| compound | symmetry | case | method | remark | result |
|---|---|---|---|---|---|
| a-In–Ga–Zn–O with cation ratio In:Ga:Zn = 1:4:1 | - | O atom (neighbours Ga at 1.86 Å (which has 4 O), Ga at 1.90 Å (3 O), In at 2.25 Å (6 O); 2.49 Å from the defect) at an O vacancy with one H 3.0 Å away (charge 0; as a hydroxyl; the missing O was bonded to 1 In and 2 Ga; the metals nearest to the vacant site are Ga at 1.4 Å, In at 1.7 Å, Ga at 1.7 Å, Ga at 3.3 Å and Ga at 3.4 Å) | LAK on r²SCAN geometries | a learned potential made the glass; it may ionize in a larger cell | spin-up minus spin-down s-electron count in the atomic PAW sphere 0.005 electrons; p-orbital spin population in the atom's PAW sphere 0.023 electrons |
| alpha-quartz silicon dioxide | - | Zr–O defect pair (Zr_Si–O_i), charge -1, spin 1/2, about C1 symmetry, nucleus: Zr with 5 O at 1.95 to 2.06 Å, part of the defect, 2.06 Å from the atom with the most spin | r²SCAN on HSE06 geometries | the isotropic part lacks core polarization; in a test radical the isotropic part was over 25% off the all-electron value | ⁹¹Zr dipolar hyperfine term T (A∥ = a_iso + 2T) 0.98 MHz |
| hydroxylated (001) surface of anatase TiO2 with 4.7 terminal OH groups per nm² | - | C atom (bonded to 3 H and C) of intact adsorbed Si(nPr)Cl3, coverage 0.78 per nm² | PBEsol ΔSCF on r²SCAN+rVV10 geometries | its lab check passed, but had no case like this; the real surface's full reconstruction is left out | C 1s BE (vs. E_vac of the adsorbate-free surface, one-point calibration to experiment) 289.76 eV |
| an extra Zr atom in amorphous HfO2 | - | charge +4, Fermi level at mid-gap, mean over cells' lowest sites | DD-PBE0 on r²SCAN geometries | not checked against measurements; a learned potential made the glass | E_sol vs. isolated Zr atom -10.22 eV |
| SiOₓ glass (x = 1.5, simulated as Si44O66) | - | one Ar atom, at one cell's lowest site, centred 3.36 Å from the nearest atom of the undisturbed glass, closest contact Ar to O 3.38 Å, at rest | r²SCAN+rVV10 | the glass is a bond-switching model | q_Bader(Ar) 0.00 e; largest shift in position of a host atom 0.02 angstrom; ΔE_strain of the amorphous host 0.00 eV |
| HCOOH(ads) → CHOH(ads) + O(ads) on Me-amd-precovered (2.5 nm⁻²) Rh(111) | - | 1.57 nm² cell, Me-amd: N,N'-dimethylacetamidinate | RPBE//rev-vdW-DF2 | not checked against measurements | reaction energy at infinite separation of the adsorbed species 0.67 eV |
| IrAl | #221 | substitutional Mn on the Ir site (Mn_Ir) | PBEsol on r²SCAN geometries | not checked against measurements; may not be converged with the cell's size | Mn impurity formation energy, referenced to bulk Mn and bulk Ir 0.61 eV |
| AlOF in the amorphous phase | - | ligand transfer F* + SiHCl(CH3)2 → Cl* + SiHF(CH3)2, which hands Cl to a top Al atom (originally bonded to 4 F and 2 O), 1.39 nm² cell | HSE06-D3(BJ)//r²SCAN+rVV10 | not checked against measurements; one site of one small amorphous model; the starting site has a lower form | ΔE_min of the bound states found relative to the separated reactants -1.44 eV; E(separated products) − E(most strongly bound state found) 1.33 eV |
| isolated slab with 6 metal-atom layers built from bulk ferroelectric Pca21 Hf0.5Zr0.5O2 in the (010) orientation | - | polar axis c, Hf and Zr in alternate planes, with 2 × (O replaced by NH) on each face per 27 Å² cell | PBEsol on r²SCAN+rVV10 geometries | not checked against measurements; the bare film is only metastable | E(products) − E(reactants) per O replaced by NH when the bare slab reacts with NH3 and liberates H2O 0.781 eV |
| clean amorphous Al2O3 | - | Cl atom (bonded to Ti, and to Al of the surface; one of 2 alike) of intact adsorbed TiCl4, coverage 0.90 per nm² | HSE06 ΔSCF on r²SCAN+rVV10 geometries | not checked against measurements; one small patch, and a learned potential made the glass; at best metastable, as a reacted form is lower | Cl 2p3/2 binding energy shift relative to Cl bonded to Ti in gas-phase TiCl4 -0.68 eV |
| reaction of adsorbed H2O2 with adsorbed O to give adsorbed OOH and adsorbed OH on Mo(110) pre-covered with 10.7 O atoms per nm² | - | 1.12 nm² cell | optB88-vdW//rev-vdW-DF2 | not checked against measurements; an adsorbed state may be short-lived; a bond is so stretched that an adsorbate may be little more than its pieces; a pose with a barely broken bond is lower; includes a transfer of charge that depends on the cell, and is probably overstated; the layer has a lower arrangement that the search missed | reaction energy at infinite separation of the adsorbed species -0.64 eV |
| ordered PbZr0.5Ti0.5O3 | #160 | substitutional Nb on the Pb site (Nb_Pb), on the 3a site with 9 O neighbours at a mean 2.77 Å | r²SCAN with HSE06 band edges | a lower state may be missing | most positive stable charge 3 e |
| Ge(111):Cl (1 ML Cl on the top Ge atoms) after adsorption of 2.4 O per nm² | - | 1.25 nm² cell | r²SCAN+rVV10 | a rebuilt layer, which a real surface needn't reach; from a provisional projection | bond-averaged O–Ge ICOHP for added O with 2-fold Ge coordination and at least one bonded Ge more than 0.6 Å above it -6.71 eV; average O-Ge bond order (ICOBI) for added O bonded to 2 Ge (at least one of them more than 0.6 Å above the O) 0.70 |
| amorphous gallium zinc oxide with an atomic Ga:Zn ratio of 5:1 | - | O atom (bonded to 3 Ga at 1.82 to 1.99 Å), defect-free, quenched sample 8 | r²SCAN with semicore states | such values missed their lab check; a learned potential made the glass | C_Q (e²qQ/h) of ¹⁷O 5.98 MHz |
| Al:ZrO2 in the antipolar Pbca phase with 12.5% cation-site substitution and compensating vacancies on 3.12% of the O sublattice, dopants filling adjacent polar-phase (001) cation planes in turn | - | stress-free, Zr28Al4O62 cell | LDA | not checked against measurements | pseudocubic short-axis length 4.955 angstrom; bpc (apc ≤ bpc ≤ cpc) 4.983 angstrom; long-axis lattice parameter of the pseudocubic cell 5.157 angstrom |
| gas-phase ion-pair formation e⁻ + SiF2(SMe) → SiF2⁻ + SMe⁺ (rearranged) + e⁻ | - | - | PBE0-D3(BJ)//ωB97X-D3(BJ) | not checked against measurements | thermodynamic threshold energy at 0 K 9.35 eV |
| glassy WO3 | - | reaction W-O + HCl → W-Cl + H-O of one molecule with one W-O bond, at one 1.7 Å bond picked for a low transition state, with the attacked W bonded to 5 O, and the leaving O to 1 W, with the molecule beside it, before it reacts | r²SCAN+rVV10 | a learned potential made the glass; its cells are open ones, with large voids | Bader charge on W at the site of attack 2.98 e; AIM charge on the departing oxygen atom -0.80 e; Bader effective charge of the Cl atom originating from the molecule -0.25 e; Bader charge on the transferred H atom 0.31 e |
| m-hafnia | - | Ir interstitial defect (Ir_i), charge 0, spin 1/2, about C1 symmetry, nucleus: O with 3 Hf at 2.13 to 2.22 Å and 1 Ir at 2.15 Å, 2.15 Å from the atom with the most spin | HSE06 | this charge is never the stable one | ¹⁷O A_iso -46.4 MHz; axial component of the ¹⁷O hyperfine tensor, (A∥ − A_iso)/2 -21.7 MHz; e²qQ/h for ¹⁷O -3.64 MHz; asymmetry of the EFG tensor 0.46; local spin population from Voronoi analysis 0.127 electrons; site-projected net spin of s character (PAW sphere) 0.006 electrons |
| vacant Si site near the boundary between Si2N2O and a Si(001) substrate | - | 9.0 Å into the Si from interface 2, at a site bonded to 4 Si | HISS | one site in one model; shallow levels aren't counted; a nearby site is lower; a lower state of another sort isn't counted; the defect moves or rebonds away from this site; a broken-symmetry spin state | stable defect charge at EF − EV = 0, with EV that of Si 2 e; stable defect charge at the n-type limit of the Si gap (EF = E_CBM) -2 e |
| the gas-phase ligand exchange Sc(Me-amd)Cp2 + Si2H6 → ScHCp2 + CH3NC(CH3)N(CH3)SiH2SiH3 | - | Me-amd: N,N'-dimethylacetamidinate | PW6B95-D3(BJ)//ωB97X-D3(BJ) | not checked against measurements | ΔHTS (298 K, singlet, step 2 of 2, vs. separated reactants) 49.6 kJ/mol |
| amorphous In-Ga-Zn oxide (In:Ga:Zn = 2:3:1) | - | O atom (bonded to 2 In and 1 Ga at 1.90 to 2.10 Å), defect-free, quenched sample 4 | r²SCAN with semicore states | such values missed their lab check; a learned potential made the glass | C_Q (e²qQ/h) of ¹⁷O 6.21 MHz |
| product-side complex on the gas-phase silylation pathway from InF3 + Si2Cl6 to In(SiCl3)F2 + SiCl3F | - | singlet | ωB97X-D3(BJ) | - | molar entropy at 298 K and 1 bar referenced to the isolated reactants -151.3 J/(mol K); net charge of the first reactant fragment from Hirshfeld population analysis -0.27 e |
| β-Ga2O3 | C2/m | Cr on Ga's site, octahedral Ga site, charge +1, 2 unpaired electrons, no free-carrier scattering, 1e20 defects/cm³ | r²SCAN + T-matrix and Boltzmann transport | this method missed its lab check on dopants that give free carriers; leaves out scattering by the defect's spin or reorientation; the change in the bonds probably reaches beyond the atoms calculated; the longest shear waves are probably too slow | average phonon-defect scattering rate at 1 THz due to the mass difference only 0.0051 ns⁻¹ |
| IGZO (InGaZnO4) | #10 | W–vacancy defect pair (W_In–V_In), Ga and Zn ordered in rows, charge -1, spin 1/2, on the In site with 6 O at a mean 2.19 Å and the In site with 6 O at a mean 2.19 Å, about C1 symmetry, nucleus: W with 6 O at 1.81 to 2.16 Å, part of the defect and with the most spin | DD-PBE0 on HSE06 geometries | transition-metal guests' couplings missed their lab check; sensitive to the k-mesh; much of the isotropic part may be the PAW potential's error; the PAW potential made test molecules' isotropic parts too large; the orbital term is left out, and may be large; the isotropic part lacks core polarization | ¹⁸³W Fermi contact coupling a_iso -163 MHz |